Simulation summary

r2SCAN+U predicts that Ni4CaO8 (R-3m) has an energy separation to the next valence band of the same spin of 0.13 eV. DFT (r2SCAN) gives V2NiS4 (Fd-3m) a theoretical density of 4.11 g/cc. DFT (r2SCAN) predicts that Zr3Hf3GeSb2 (P-62m) has a shortest Hf–Ge distance of 2.68 Å, a shortest Hf–Sb distance of 2.90 Å and a shortest Zr–Ge distance of 3.00 Å. DFT (r2SCAN) predicts that Mn6Si2B (P-62m) has a volume dependence of the magnetic moment, ∂ln m/∂ln V of 0.86 and a K of 138 GPa. DFT (r2SCAN) predicts that In3Pt2La3 (P-62m) has an average net Bader charge per La atom of 1.47 e, an average net Bader charge per Pt atom of -1.55 e and an average net Bader charge per In atom of -0.44 e. r2SCAN+rVV10 predicts that Bi2PrK3Se6 (C2/m) has an average net Bader charge per K atom of 0.80 e, an average net Bader charge per Pr atom of 1.89 e, an average net Bader charge per Bi atom of 1.20 e and an average net Bader charge per Se atom of -1.11 e. DFT (r2SCAN) predicts that Ru4YAs12 (Im-3) has a shear modulus of 76.2 GPa, an elastic modulus (E) of 193 GPa, a Poisson's ratio of 0.27, a theoretical density of 7.48 g/cc, a K of 137 GPa and an A^U of 0.05. r2SCAN+rVV10 gives S (P3121) an energy separation between the two highest valence bands of 0.93 eV. r2SCAN+rVV10 gives BaAg2GeTeSe3 (P1) a shear modulus of 14.5 GPa, an elastic modulus (E) of 38.2 GPa, a Poisson's ratio of 0.32, a theoretical density of 5.93 g/cc, a K of 31.7 GPa and an A^U of 0.94. r2SCAN+rVV10 predicts that Ga2Hg2Br7 (Cm) has an average Bader volume of Hg of 31.2 Å3, an average Bader volume of Ga of 12.6 Å3 and an average Bader volume of Br of 36.9 Å3. hybrid DFT (HSE06) gives MgBiCsI6 (P312) a calculated bandgap energy of 3.6 eV. hybrid DFT (HSE06) gives Cd2Eu2KSb3 (Pnma) a calculated bandgap energy of 0.0 eV. r2SCAN+rVV10 predicts that LiSn2IBr4 (C2/m) has a m* of holes at 22° from the normal to (001) of 1.1 mₑ, a hole effective mass along b of 1.2 mₑ and a hole mass along an axis tilted 4° from [10−1] of 2.4 mₑ. r2SCAN+rVV10 predicts that BiSnIn3 (P2_1/m) has a shear modulus of 21.5 GPa, an elastic modulus (E) of 56.4 GPa, a Poisson's ratio of 0.31, a theoretical density of 8.09 g/cc, a K of 49.2 GPa and an A^U of 1.6. r2SCAN+rVV10 shifted to the HSE06 gap predicts that Y2GeCl8 (C2/m) has a direct absorption onset at α = 1 μm⁻¹ of 4.11 eV, a calculated optical absorption onset relative to Eg of 0.31 eV, a direct absorption onset at α = 10 μm⁻¹ of 4.92 eV, a coefficient of direct absorption for 589 nm light of 0.00 per μm and a limiting efficiency of a 0.5-micrometre-thick solar cell based on the direct absorption spectrum of 0.0 %. DFT (r2SCAN) gives PdNi6W (P4/mmm) a net magnetic moment μ of 0.0 μB per atom. r2SCAN+rVV10 predicts that C12H10Cl2N4Zn (C2/c) has an electron effective mass along the a axis of 3.3 mₑ and an electron effective mass along [010] of 4.2 mₑ. DFT (r2SCAN) gives ZnAgLaAs2 (P3m1) a La 5d orbital occupancy per atom of 2.0, a La 4f orbital occupancy per atom of 0.2, a band center ε_4f − E_VBM of occupied La states of -1.70 eV, an Ag 4d orbital occupancy per atom of 9.8, a band center ε_4d − E_VBM of occupied Ag states of -4.81 eV and a Zn 3d orbital occupancy per atom of 10. DFT (r2SCAN) predicts that CrPtB (Cmcm) has a modulus of the Cr atomic spin moment with SO coupling of 2.29 μ_B. DFT (r2SCAN) predicts that LaOs4B4 (P42/n) has a N(EF) including spin-orbit coupling of 0.66 per eV per atom and a cohesive energy with SOC of 7.07 eV/atom. DFT (r2SCAN) gives C15 Mo2Hf a bare plasma frequency ωpl of 5.13 eV, a Fermi-surface rms average of vF of 6.14 ×10⁵ m/s and a ρ0 × λ of 12.1 ×10⁻¹⁶ Ω m². r2SCAN shifted to the HSE06 gap predicts that FrClF3 (I4/mmm) has an index of refraction at 589 nm for light polarized perpendicular to the c-axis of 1.76 and a refractive index along the c axis at 589 nm of 1.69. DFT (r2SCAN) predicts that IrPdPbO6 (P-31c) has an electron density-of-states effective mass of 20 mₑ, a conduction band effective density of states Nc at room temperature of 2.3e+21 cm⁻³, an energy distance to the next-lowest conduction band with the same spin orientation of 0.05 eV, a hole effective mass of 0.49 mₑ, a valence band DOS mass of 1.1 mₑ and an effective density of states in the valence band at room temperature of 2.8e+19 cm⁻³. DFT (r2SCAN) gives Zn5AgBa6 (Cmmm) a DOS at EF of 0.80 per eV per atom. DFT (r2SCAN) gives SnNi2Ba (R-3m) a volume-normalized absorption cross section of a small nanosphere in water (400–700 nm) of 28 μm²/μm³ and a volume-normalized absorption cross section of a small nanosphere in water (700–1350 nm) of 8.4 μm²/μm³. r2SCAN+rVV10 shifted to the HSE06 gap predicts that Al3DyCl12 (P3_112) has an index of refraction at 589 nm for light polarized perpendicular to the c-axis of 1.65 and a refractive index along the c axis at 589 nm of 1.64. r2SCAN+rVV10 gives GaZrBr5 (C2/c) a hole effective mass along the c axis of 0.84 mₑ and a hole effective mass along b of 3.4 mₑ. DFT (r2SCAN) gives Al4Co2HfSc (Amm2) a 450 nm reflectance of 54 %, a 550 nm reflectance of 54 %, a 633 nm reflectance of 52 % and a 650 nm reflectance of 52 %. r2SCAN+rVV10 predicts that Tl3TmBi2Se6 (C2/m) has an electron density-of-states effective mass of 0.38 mₑ, a conduction band effective density of states Nc at room temperature of 6e+18 cm⁻³, an energy of the next conduction band above the lowest one of 0.80 eV, a hole effective mass of 0.76 mₑ, a valence band DOS mass of 0.99 mₑ and an effective density of states in the valence band at room temperature of 2.5e+19 cm⁻³. DFT (r2SCAN) gives Sn2ZrCu2S5 (C2/m) a hole effective mass mh* at 9° from the (100) normal of 0.16 mₑ, a hole effective mass along b of 0.25 mₑ and a hole band mass in a direction inclined at 9° to [001] of 0.81 mₑ. r2SCAN+rVV10 predicts that C12H16F4O4 (P-1) has a hole mass along an axis tilted 19° from [111] of 18 mₑ and a hole mass along an axis tilted 13° from [11−1] of 39 mₑ. DFT (r2SCAN) gives InCu6Sr12 (Im-3) an EFG tensor eigenvalue Vzz for Sr of 2.84 ×10²¹ V/m², a η of the EFG at Sr of 0.59, an absolute value of eQV_zz/h at the strontium nucleus of 20.9 MHz, a highest zero-field quadrupole resonance frequency of the Sr nuclei of 3.38 MHz, an EFG tensor eigenvalue Vzz for Cu of 3.12 ×10²¹ V/m² and a η of the EFG at Cu of 0.24.